First-principles data

formula  space group  case  measured  functional  remark  result
Cs2NaCrF6  Fm-3m, cubic  -  -  LDA  -  calculated E_g 2.00 eV
AgNaIn2Te4  I-4, tetragonal  -  -  r2SCAN  -  ρ 5.005 g/cm^3; ⟨d_NN⟩ 2.838 Å; unit-cell edge length a 6.746 Å; lattice constant c 12.70 Å; average of the 4 shortest interatomic distances from the Na site 3.007 Å
In3AlP4  R-3m  -3% uniaxial strain along [0001]  -  PET-OMat-S (machine-learned potential)  -  strain energy 5.381 meV atom⁻¹; uniaxial tensile stress (negative in compression) -2.825 GPa
W3VSe8  P-6m2, hexagonal  ε_biax = -0.8% in the (10-10) plane  -  HSE06+D3(BJ)  -  magnetic moment 0.08 Bohr magnetons per atom
Cd6MgZnS6Se2  Fmm2  +3.6% biaxial strain in the (010) plane  -  WC  -  calculated direct band gap 0.746 eV
Pt5Cu7  Cmmm  -  -  HSE06  -  electronic density of states near the Fermi level (within about 0.4 eV) 0.444 states/eV per atom
Pd3Al  Cmmm, orthorhombic  with the lattice vectors of Ni3Al  -  HSE03  -  electronic density of states near the Fermi level (within about 0.2 eV) 0.270 states/eV per atom
hexagonal tungsten monocarbide  -  [11-20] axis strained uniaxially by +1.5%  -  SOGGA  -  electronic density of states near the Fermi level (within about 0.2 eV) 0.146 states/eV per atom; strain energy 4.129 meV atom⁻¹; uniaxial tensile stress (negative in compression) 8.739 GPa
Co6Sn5Al  Cmmm, orthorhombic  +3.6% (010) biaxial strain, out-of-plane dimension fixed  -  PBEsol  -  electronic density of states near the Fermi level (within about 0.4 eV) 0.683 states/eV per atom; degree of spin polarisation around E_F -38.73 %; largest on-site spin moment 0.785 Bohr magnetons; strain energy 32.02 meV atom⁻¹; mean in-plane stress σ_∥ (positive = tensile) 9.150 GPa
Hf2Zr2C3O  R-3m  at 5 GPa  -  r2SCAN  -  calculated E_g 0.00 eV
Sc2GaAlN4  P4mm  -  -  RPA@r2SCAN  -  ΔH_f -1.38 eV atom⁻¹
W2MoGe2Si4  Fmm2, orthorhombic  -  -  PBEsol  -  unit-cell edge length a 4.583 Å; cell parameter along the b axis 7.948 Å; lattice constant c 13.73 Å; ρ 9.576 g/cm^3; ⟨d_NN⟩ 2.603 Å; shortest Si–neighbor distance in the first coordination shell 2.583 Å
LuMn2Sn2  I4/mmm, tetragonal  ε_biax = -4.5% in the (100) plane  -  PBEsol+DMFT  not the ground state  largest paramagnetic-state d-shell local moment at long times 2.894 Bohr magnetons; maximum instantaneous local moment of a d shell 3.203 Bohr magnetons
Mg3SnSi2O8  C2/m  +2% biaxial strain in the (100) plane  -  DD-RSH-CAM  -  calculated E_g 4.44 eV
Ga3AlBN5  R3m, rhombohedral  -  -  r2SCAN  -  unit-cell edge length a 3.063 Å; lattice constant c 37.49 Å; ρ 5.184 g/cm^3; ⟨d_NN⟩ 1.809 Å
MoAg  R-3m, rhombohedral  -  -  N12  -  electronic density of states near the Fermi level (within about 0.2 eV) 0.773 states/eV per atom; mean Fermi velocity ⟨v_F⟩ 5.828 10⁵ m/s
calcium dioxide (CaO2)  Fm-3m, cubic  -  CaO2 (I4/mmm): density = 3.23 g/cm³  r2SCAN  -  ρ 2.918 g/cm^3; ⟨d_NN⟩ 2.370 Å; unit-cell edge length a 5.474 Å; minimum pair distance r_min around Ca sites 2.370 Å
Ag5Pd5Sn2  Pmmm  Pmmm order with 33% unlike pairs  -  r2SCAN  -  electronic density of states near the Fermi level (within about 0.4 eV) 0.327 states/eV per atom; energy per atom referenced to the Pmmm-ordered phase with 67% unlike pairs 19.97 meV atom⁻¹
C3H9IPb  P21/m, monoclinic  -  -  rVV10  -  electron effective mass m* 0.66 m_e
PbB2ZrO6  R-3, rhombohedral  at a pressure of 4 GPa  -  LDA  -  calculated E_g 3.85 eV
Ni2Cu2Al3  I4mm  -  -  PBEsol  -  ΔH_f -0.42 eV atom⁻¹
Al2Se5  C2/m  at 1.5 GPa  -  LDA  -  electron effective mass m* 0.22 m_e
Mn3Pt  P-4m2, tetragonal  -  Mn3Pt (cubic, Pm-3m): ordered moment = 3 μB (for Mn, 77 K)  PBEsol  -  electronic density of states near the Fermi level (within about 0.4 eV) 1.083 states/eV per atom; largest on-site spin moment 2.581 Bohr magnetons
Cs3Cu2Cl3IBr  I-4m2, tetragonal  -  -  PET-MAD-S 1.6 (machine-learned potential)  -  volume 34.6 Å³/atom